DFT results

Formula & Theory & Remark & Calculated E$_g$,ins [eV] \\
\hline
GaN with a Si$_{0.6}$P$_{0.4}$O$_{2.2}$ overlayer & dielectric-dependent PBE0 & a learned potential made the glass & 9.764 \\
amorphous Mg0.5Ti0.5O1.09N0.27 on GaN & dielectric-dependent PBE0 & a learned potential made the glass & 4.204 \\
GaN with a Hf$_{0.6}$La$_{0.4}$O$_{1.54}$N$_{0.17}$ overlayer & dielectric-dependent PBE0 & a learned potential made the glass & 4.841 \\
GaN with a Ti$_{0.6}$Si$_{0.4}$O$_{1.45}$N$_{0.36}$ overlayer & dielectric-dependent PBE0 & a learned potential made the glass & 4.721 \\
4H-SiC with a Lu$_{0.6}$Si$_{0.4}$O$_{1.7}$ overlayer & dielectric-dependent PBE0 & a learned potential made the glass & 6.796 \\
Si with a ScN$_{0.14}$O$_{1.29}$ overlayer & dielectric-dependent PBE0 & a learned potential made the glass; this method failed its lab check & 5.055 \\
GaN with a Dy$_{0.6}$Zr$_{0.4}$O$_{1.7}$ overlayer & dielectric-dependent PBE0 & a learned potential made the glass; 4f levels left out & 5.785 \\
InGaP$_2$ with a SiN$_{0.8}$O$_{0.8}$ overlayer & dielectric-dependent PBE0 & a learned potential made the glass; this method failed its lab check & 6.428 \\
GaN with a Zn$_{0.7}$Al$_{0.3}$O$_{1.15}$ overlayer & dielectric-dependent PBE0 & a learned potential made the glass & 4.452 \\
GaN with a GaN$_{0.27}$O$_{1.09}$ overlayer & dielectric-dependent PBE0 & a learned potential made the glass & 3.634 \\
AlGaAs$_2$ with a Ga$_{0.6}$Hf$_{0.4}$O$_{1.7}$ overlayer & dielectric-dependent PBE0 & a learned potential made the glass; this method failed its lab check & 5.329 \\
GaN with a Si$_{0.5}$Sm$_{0.5}$O$_{1.27}$N$_{0.32}$ overlayer & dielectric-dependent PBE0 & a learned potential made the glass; 4f levels left out & 5.434 \\